Simulation summary

Zr2SeTe3 (P3m1), +3% [11-20]/[0001] shear strain | PBE+D3(BJ) | D(E) averaged from about 0.2 eV below to about 0.2 eV above EF 0.305 states/eV per atom | E_strained − E_unstrained 1.648 meV atom⁻¹ | shear component of the stress tensor 0.635 GPa
LaB6 (lanthanum hexaboride) (Pm-3m) | LDA | D(E) averaged from about 0.2 eV below to about 0.2 eV above EF 0.117 states/eV per atom
niobium indium carbide MAX phase (P63/mmc), biaxially strained by +0.75% in the (11-20) plane | optB86b-vdW | D(E) averaged from about 0.2 eV below to about 0.2 eV above EF 0.465 states/eV per atom
Sn2Ge5Pb (R3m) | r²SCAN+rVV10 | D(E) averaged from about 0.2 eV below to about 0.2 eV above EF 0.142 states/eV per atom
Ga2NP (P3m1) | LAK | D(E) averaged from about 0.2 eV below to about 0.2 eV above EF 0.046 states/eV per atom
La2Ag4TlCd (P4/mmm) | optB88-vdW | D(E) averaged from about 0.2 eV below to about 0.2 eV above EF 0.716 states/eV per atom
CaCuAlSb2 (P3m1), biaxially strained by +0.75% in the (0001) plane | AM05 | D(E) averaged from about 0.2 eV below to about 0.2 eV above EF 0.102 states/eV per atom
TiNi (nitinol) (P-6m2), at the lattice parameters of TiCu | PBEsol | D(E) averaged from about 0.2 eV below to about 0.2 eV above EF 1.640 states/eV per atom | ⟨vF⟩ 2.428 10⁵ m/s | largest local magnetic moment (spin contribution) 0.000 μB
hexagonal yttrium disilicide | revPBE | D(E) averaged from about 0.2 eV below to about 0.2 eV above EF 0.600 states/eV per atom
Hg3Sb2P4 (P-43m) | PBE (remark: doubtful) | D(E) averaged from about 0.2 eV below to about 0.2 eV above EF 0.147 states/eV per atom
MnP-type platinum silicide, uniaxial strain ε = +2% along [100] | LAK | D(E) averaged from about 0.2 eV below to about 0.2 eV above EF 0.225 states/eV per atom
LuIn2Bi2As (P-6m2), at 0.5 gigapascals | LDA | D(E) averaged from about 0.2 eV below to about 0.2 eV above EF 0.063 states/eV per atom
PdNiGeSi (P4mm) | PBEsol | D(E) averaged from about 0.2 eV below to about 0.2 eV above EF 0.293 states/eV per atom | ⟨vF⟩ 6.549 10⁵ m/s
VNbCN (P3m1) | r²SCAN | D(E) averaged from about 0.2 eV below to about 0.2 eV above EF 0.623 states/eV per atom | ⟨vF⟩ 2.902 10⁵ m/s
ZnSiSb2 (P3m1) | PBE | D(E) averaged from about 0.2 eV below to about 0.2 eV above EF 0.294 states/eV per atom | ⟨vF⟩ 3.815 10⁵ m/s
Zr2AlC MAX phase (P63/mmc), -2% biaxial strain in the (0001) plane | LDA | D(E) averaged from about 0.2 eV below to about 0.2 eV above EF 0.369 states/eV per atom
Ni2PI (R-3m) | LDA | D(E) averaged from about 0.2 eV below to about 0.2 eV above EF 0.670 states/eV per atom | ⟨vF⟩ 3.875 10⁵ m/s
HfSnSSe3, atomically thin sheet, at the lattice parameters of HfTiSSe3 | r²SCAN | D(E) averaged from about 0.2 eV below to about 0.2 eV above EF 0.127 states/eV per atom
Ge2Ga2Te5 (R3m) | rev-vdW-DF2 (remark: doubtful) | D(E) averaged from about 0.2 eV below to about 0.2 eV above EF 0.297 states/eV per atom
CoSi (cobalt monosilicide) (Fm-3m) | PBE | D(E) averaged from about 0.2 eV below to about 0.2 eV above EF 0.754 states/eV per atom | ⟨vF⟩ 4.281 10⁵ m/s | ΔE relative to P213 702.2 meV atom⁻¹
MnFe2Co (Pmmm), -2.25% strain along [100], no Poisson relaxation | PBE | D(E) averaged from about 0.2 eV below to about 0.2 eV above EF 0.913 states/eV per atom | ⟨vF⟩ 2.684 10⁵ m/s | spin polarization ratio near the Fermi energy 56.10 % | largest local magnetic moment (spin contribution) 2.473 μB | E_strained − E_unstrained 5.258 meV atom⁻¹ | uniaxial stress σ (positive in tension) -6.934 GPa
CoNiGe2 (Pmn21), +2% biaxial strain in the (001) plane | r²SCAN | D(E) averaged from about 0.2 eV below to about 0.2 eV above EF 0.369 states/eV per atom
Tl2Ga2SbBi3 (Pm), biaxially strained by -2.4% in the (001) plane | WC | D(E) averaged from about 0.2 eV below to about 0.2 eV above EF 0.483 states/eV per atom
Ag5CuSn2 (Pmm2) | rSCAN | D(E) averaged from about 0.2 eV below to about 0.2 eV above EF 0.276 states/eV per atom